crystal	case	functional	remark	result
Q³ α-cristobalite SiO2(101) surface (4.9 SiOH nm⁻²)	band of the N-H stretch of NH bonded to Hf and N (one mode per cell) at the reacting site after the step O-HfCl3* + N2H4 → O-HfCl2(NHNH2)* + HCl (earlier: HfCl4 binds at O-H and loses Cl as HCl), 1.6 nm² cell	PBEsol	not checked against measurements; the product may have lower forms; rough, from few k-points	infrared intensity (per cell, summed over both in-plane directions) 41 km/mol
pristine Si(001)(2×1)	band of the Si-O stretch of OH bonded to Si (mixed with the motion of the slab's own bonds; bend of OH bonded to Si; the higher in wavenumber of 2 such; one mode per cell) at the reacting site after the step H2O(g) → OH* + H* (at the two atoms of one dimer (bare Si and bare Si)), 2.4 nm² cell	r2SCAN+rVV10	not checked against measurements; this method's intensities are noisy on Si and Ge, and weak ones by twofold or more; the product may have lower forms	infrared intensity (per cell, field normal to the surface) 0.6 km/mol